First-principles data

Calculations on ZnAl2SiN4 in Pmn21 (temperature: 300, grain: 20) with Boltzmann equation in r2SCAN yield a mean lattice thermal conductivity at 300 K by the Boltzmann equation in r2SCAN of 68.22 W/(m K), a lattice thermal conductivity in its worst direction at 300 K by the Boltzmann equation in r2SCAN of 60.29 W/(m K), a ratio of the best direction's lattice thermal conductivity to the worst's at 300 K by the Boltzmann equation in r2SCAN of 1.23, a mean width of the phonons, as a share of their frequency, at 300 K by the Boltzmann equation in r2SCAN of 0.47 %, a share of the lattice thermal conductivity that is tunnelling between modes at 300 K by the Boltzmann equation in r2SCAN of 0.31 % and a mean lattice thermal conductivity in r2SCAN at 300 K in grains of 20 nm of 8.1 W/(m K).
Calculations on the (221) surface of FeCoNi2 in P4/mmm with r2SCAN yield a surface energy of 2.61 J/m².
With vdW-DF3-opt2, we obtain for MgInAlS4 in Imma a density of 3.43 g/cm³ and an energy above competing phases of 35 meV/atom.
Calculations on PtSnS4 in P2/c with r2SCAN+rVV10 yield a density of 5.70 g/cm³, an energy above competing phases of -3 meV/atom and a cohesive energy of 4.16 eV/atom.
Calculations on DyAs in Fm-3m with PBEsol yield a bulk modulus of 85 GPa.
Calculations on LiCu2Si3P3S3 in P31m with r2SCAN yield a net magnetic moment of 0.00 μB per atom.
Calculations on LiFeP in P4/nmm with PBEsol yield a formation energy of -0.71 eV per atom.
Calculations on HgTaSe2 in P-6m2 (gap: HSE06) with r2SCAN+rVV10, with independent particles yield a thickness for an optical density of 3 at 193 nm of 52 nm, a film's refractive index n at 193 nm of 1.82 and a film's extinction coefficient k at 193 nm of 2.05.
With HSE06, we obtain for Pb3BiAuS5 in R3m a calculated band gap of 0.95 eV.
With r2SCAN+D4, we obtain for SbBrF2 in Pca21 a density of 4.42 g/cm³ and an energy above competing phases of 29 meV/atom.
Calculations on ScCr(BO3)2 in R-3 with r2SCAN+U yield a volume of 9.3 Å³ per atom.
Calculations on the (010) surface of KHg2F5 in P21/c with r2SCAN yield an ionization potential of 7.55 eV.
Calculations on BiCrO3 in P-1 with r2SCAN+U yield a shear modulus of 44 GPa and a Young's modulus of 113 GPa.
Calculations on BaNb4O6 in P4/mmm with r2SCAN yield a net magnetic moment of 0.00 μB per atom.
Calculations on ScSiTe3 in R-3 with r2SCAN+rVV10 yield a formation energy of -0.81 eV per atom.
Calculations on Pd2BeSi in P21 (spin-orbit: if heavy) with anisotropic Eliashberg theory in r2SCAN yield a superconducting temperature by anisotropic Eliashberg theory in r2SCAN, with any correction for spin-orbit coupling of 0.0 K.
Calculations on Zn2(NH2)Br3 in C2 with HSE06 yield a formation energy of -0.81 eV per atom.
Calculations on the (201) surface of Pd5Cu2In2 in P42/mnm with r2SCAN yield a work function of 4.59 eV.
With r2SCAN, of the electrons alone, at long wavelengths, we obtain for RbTaO3 in Fd-3m a birefringence of 0.000 and a refractive index of 2.045.
Calculations on CsAg4InSnAs4Se12 in I-4 with r2SCAN+rVV10 yield a volume of 28.1 Å³ per atom.
With r2SCAN, we obtain for the (105) surface of Sr6CaBi2F10 in I4/mmm a work function of 2.53 eV.
Calculations on MgHg2Te3 in Imm2 with r2SCAN yield a volume of 34.8 Å³ per atom.
With HSE06, we obtain for Ba2InSbO6 in Fm-3m a net magnetic moment of 0.00 μB per atom.
Calculations on SrSi2O5 in Pnma with r2SCAN+rVV10 yield a net magnetic moment of 0.00 μB per atom.
With HSE06, we obtain for PbBi2S4 in Pnma a formation energy of -0.41 eV per atom.
With PBE0, of the electrons alone, at long wavelengths, we obtain for Ba7SrCaSi12O15(CN2)6N8 in P1 a birefringence of 0.168 and a refractive index of 1.725.
With G₀W₀@r2SCAN (with r2SCAN's spin-orbit coupling added), we obtain for SnP2O7 in P21/c a calculated least direct gap by G0W0 with spin-orbit coupling of 8.05 eV and a calculated excess of the least direct gap over the band gap by G0W0 with spin-orbit coupling of 0.13 eV.
Calculations on the (01-11) surface of MoTc in P-3m1 with r2SCAN+rVV10 yield a surface energy of 3.26 J/m².
With isotropic Eliashberg theory in r2SCAN, we obtain for AlB2 in P6/mmm (spin-orbit: if heavy) a superconducting temperature by isotropic Eliashberg theory of 2.7 K.
Calculations on SrHg3Ti4O12 in Im-3 with r2SCAN yield a formation energy of -2.45 eV per atom.
Calculations on K2Hf3O6(O2) in P-1 with r2SCAN0 yield a calculated band gap of 6.98 eV.
Calculations on ScRu2Ge in Fm-3m with r2SCAN yield a density of 9.07 g/cm³, an energy above competing phases of 81 meV/atom, a cohesive energy of 5.68 eV/atom and a states at Fermi level of 0.87 per eV per atom.